Simulation summary

Al0.9Ga0.1O1.5 on Si / dielectric-dependent PBE0 (remark: a learned potential made the glass; this method failed its lab check) / calculated E_g (insulator): 6.798 eV
Ba0.5Ge0.5O1.09N0.27 on GaN / dielectric-dependent PBE0 (remark: a learned potential made the glass) / calculated E_g (insulator): 4.775 eV
Ge0.8Sc0.2O1.9 on 4H-SiC / dielectric-dependent PBE0 (remark: a learned potential made the glass) / calculated E_g (insulator): 6.281 eV
Al0.7Mg0.3O1.35 on 4H-SiC / dielectric-dependent PBE0 (remark: a learned potential made the glass) / calculated E_g (insulator): 6.956 eV
amorphous Al0.8Pr0.2O1.5 on Si / dielectric-dependent PBE0 (remark: a learned potential made the glass; this method failed its lab check; 4f levels left out) / calculated E_g (insulator): 6.724 eV
Sc0.7Ti0.3O1.65 on 4H-SiC / dielectric-dependent PBE0 (remark: a learned potential made the glass) / calculated E_g (insulator): 5.246 eV
Sr0.6Ti0.4O1.4 on GaN / dielectric-dependent PBE0 (remark: a learned potential made the glass) / calculated E_g (insulator): 5.837 eV
Ti0.6Be0.4O1.37N0.15 on GaN / dielectric-dependent PBE0 (remark: a learned potential made the glass) / calculated E_g (insulator): 4.344 eV